{"formula": "NiAg8In5", "sg": "Amm2", "case": "-1% biaxial strain in the (001) plane", "xc": "DFT (r2SCAN)", "longest distance from Ni to its first shell of neighbours [Å]": 3.079, "strain normal to the (001) plane [%]": 1.142}
{"formula": "Ni₃Ag₂In", "sg": "C2", "case": "pressurized to 5 GPa", "xc": "DFT (r2SCAN)", "longest distance from Ni to its first shell of neighbours [Å]": 3.005, "change in volume [%]": -3.196}
{"formula": "Ni₃Al₅", "sg": "C2/m", "case": "biaxially strained by -1.5% in the (001) plane", "xc": "DFT (r2SCAN)", "longest distance from Ni to its first shell of neighbours [Å]": 2.829, "strain normal to the (001) plane [%]": 1.380}
{"formula": "Fe₇Ni", "sg": "Cmmm", "xc": "DFT (PBEsol)", "longest distance from Ni to its first shell of neighbours [Å]": 2.413}